DFT results

According to DFT-PBE, a (110) slab of YSc2In2N5 in C2/m (9.4 Å thick film) has a surface energy σ of 1.78 J/m2. At the SevenNet-l3i5 (machine-learned potential) level, the (010) surface of ZrP2 in Pnma (7.0 Å film) shows a surface energy σ of 1.24 J/m2. According to DFT-PBEsol, a (010) slab of CoNiGeSi in Pmc2_1 (5.9 Å thick film) (remark: doubtful: it includes the strain energy of another functional's geometry) has a surface energy σ of 2.21 J/m2. At the DFT-r2SCAN level, a (11-20) slab of BiInAsSb in R3m (6.2 Å thick film) shows a surface energy σ of 0.37 J/m2. At the DFT-r2SCAN level, a (11-20) slab of TaNbCN in P3m1 (4.5 Å thick film) shows a surface energy σ of 3.04 J/m2. According to DFT-PBE, a (001) slab of NiCu4 in C2/m (5.4 Å thick film) has a surface energy σ of 1.57 J/m2. At the DFT (LDA) level, a (010) slab of Fe2CoPt in Immm (4.3 Å thick film) (remark: doubtful: it includes the strain energy of another functional's geometry) shows a surface energy σ of 2.41 J/m2. According to DFT-PBEsol, a (100) slab of thallium gallium telluride in I4/mcm (8.4 Å thick film) has a surface energy σ of 0.20 J/m2. At the RPBE level, a (110) slab of antifluorite lithium sulfide in Fm-3m (4.0 Å thick film) (remark: doubtful: it includes the strain energy of another functional's geometry) shows a surface energy σ of 0.51 J/m2. According to DFT-PBE, a (100) slab of Sc3In2N5 in C2/m (18.4 Å thick film) (remark: doubtful: it includes the strain energy of another functional's geometry) has a surface energy σ of 2.19 J/m2. At the WC level, a (010) slab of ZrGa2-type TiAl2 (12.1 Å thick film) (remark: doubtful: it includes the strain energy of another functional's geometry) shows a surface energy σ of 1.72 J/m2. According to DFT-PBE, the (11-20) surface of InGaAsSb in R3m (6.6 Å film) has a surface energy σ of 0.35 J/m2.